First-principles data

[DFT-PBE] Zr2MoHfSi4 (space group Pm, #6): density of states within about 0.2 eV of the Fermi level = 0.537 states/eV per atom
[DFT-PBEsol] LaTiAl2O6 (space group I-42m), at 1.5 GPa: largest spin moment on one atom = 1.031 μB
[r2SCAN+D3(BJ)] LiBGeO4 (space group I-4, #82): electron effective mass = 0.58 m_e
[DFT-PBEsol] MnRu3 (space group Pmmm) (remark: doubtful: it includes the strain energy of another functional's geometry): formation energy = 0.12 eV/atom
[MACE-MPA-0 (machine-learned potential)] Ba2ZrTiO6 (space group Pmm2, #25), +0.5% (010) biaxial strain: volume = 14.6 Å³/atom
[PBE+SOC] GaS, sheet, -0.75% uniaxial strain in its plane, at right angles to a shortest lattice vector: ionization potential = 6.28 eV
[DFT-PBEsol] monoclinic HfO2 (space group P21/c), -1% uniaxial strain along [001]: energy relative to the unstrained cell = 0.784 meV/atom, uniaxial stress, positive in tension = -1.921 GPa
[DFT (LDA)] AlBP2 (space group P-3m1, #164), at p = 1.5 GPa: calculated band gap = 0.00 eV
[DFT-PBEsol] ordered Ta0.5Nb0.5O2 (space group P2_1/c, #14), biaxially strained by +3.6% in the (100) plane, cell otherwise fixed: calculated band gap = 0.00 eV
[PET-OMat-S (machine-learned potential)] AgIn4 (space group I4/mmm, #139) (remark: doubtful: it relaxed to a cell whose proportions differ from the given one's by over 8%): bulk modulus = 37 GPa
[DFT-r2SCAN] NbTi3Se8 (space group P-4m2, #115), at p = 1 GPa: largest spin moment on one atom = 0.663 μB
[DFT-PBE] CoNi3B2 (space group C2, #5), biaxially strained by -3.6% in the (100) plane, cell otherwise fixed (remark: doubtful): energy relative to the unstrained cell = 46.58 meV/atom
[HSE06@PBE] scheelite-type calcium selenate: calculated smallest direct gap = 5.656 eV
[rev-vdW-DF2] AlBN2 (space group Pmmn, #59), at p = 2 GPa: volume = 9.1 Å³/atom
[PET-OMAD-S (machine-learned potential)] W3ReO12 (space group Im-3m, #229): bulk modulus = 237 GPa
[DFT (LDA)] InH2F (space group P4/mmm, #123): volume = 15.0 Å³/atom